First-principles data

ScZrNi2Sn2 (space group R3m); r²SCAN; magnetic moment per atom: 0.00 Bohr magnetons per atom
Li-Cd-Pb compound Li₆CdPb (space group R3̄m); r2SCAN+rVV10; magnetic moment per atom: 0.00 Bohr magnetons per atom
ThHf₃N₅ (thorium hafnium nitride) (space group Cmcm); r²SCAN; magnetic moment per atom: 0.00 Bohr magnetons per atom
Sc5Pt2Sb (space group I4/mcm); GGA-PBEsol; magnetic moment per atom: 0.00 Bohr magnetons per atom
RbCOF₃ (space group P2₁/c); r2SCAN+rVV10; magnetic moment per atom: 0.00 Bohr magnetons per atom
Y₄ScN₅ (yttrium scandium nitride) (space group I4/m); r²SCAN; magnetic moment per atom: 0.00 Bohr magnetons per atom
Mn13Ga4Ge2Sb2O28 (space group C2/m); r2SCAN+U (remark: the magnetic order is undecided); magnetic moment per atom: 0.10 Bohr magnetons per atom
La-Pd-Zn compound LaPd₂Zn₂ (space group I4/mmm); r²SCAN; magnetic moment per atom: 0.00 Bohr magnetons per atom